First-principles data

Al4NP3 (P-4m2, tetragonal) was studied in evGW@r2SCAN, where its calculated band gap equals 2.29 eV.